Calculations on La6MoO12 (lanthanum molybdenum oxide) (R-3, no. 148) with DFT (r2SCAN) yield a ΔE(VB1–VB2) of 0.00 eV.
Calculations on NaBiCd2F8 (sodium bismuth cadmium fluoride) (I4/mmm, no. 139) with DFT (r2SCAN) yield a ΔE(VB1–VB2) of 1.14 eV.